First-principles data

Compound & System & Functional & Remark & Result \\
\hline
Ru(0001) bearing 1.0 terrace F per nm² & etch step *RuO2F + *F → RuO2F2(g) (the Ru is an adatom, and takes F from the terrace), 1.01 nm² supercell & RPBE//r2SCAN+rVV10 & not checked against measurements & ΔE$_{rxn}$ (to separated products) 3.24 eV \\
decomposition of surface-bound CH$_3$CH(CH$_3$)O to surface-bound CH$_3$C(CH$_3$)O and hydrogen adatom on Mo(110) & - & r2SCAN+rVV10//rev-vdW-DF2 & not checked against measurements & reaction energy with each species adsorbed separately -0.02 eV \\